Simulation summary

LAK on r2SCAN geometries gives an O atom (bonded to 1 In, 2 Ga and 1 Zn; 2.82 Å from the defect) at an O vacancy (charge 0; the missing O was bonded to 1 In, 1 Ga and 1 Zn; nearest metals Ga at 1.5 Å, Zn at 1.8 Å, In at 1.8 Å, In at 3.4 Å and Zn at 3.4 Å) in amorphous InGaZnO$_4$ quenched at 3 K/ps (remark: such values missed their lab check; a learned potential made the glass) a quadrupole coupling C_Q of ¹⁷O of 2.46 MHz.